| Compound | System | Method | Remark | ⁷¹Ga quadrupole coupling constant (C_Q) [MHz] | Asymmetry parameter η of the electric field gradient tensor |
|---|---|---|---|---|---|
| amorphous InGaZnO₄ generated with a cooling rate of 3 K/ps | Ga atom (bonded to 4 O; 3.30 Å from the defect) at an O vacancy holding one H (charge -1; as H on metal; the missing O was bonded to 1 In, 1 Ga and 2 Zn; nearest metals Zn at 1.6 Å, Zn at 1.9 Å, Ga at 2.2 Å, In at 2.6 Å and Ga at 3.0 Å) | r2SCAN | such values missed their lab check; a learned potential made the glass; metals trap two of the electrons, and in HSE06 such forms are almost never as stable as charge +1 | 22.4 | 0.88 |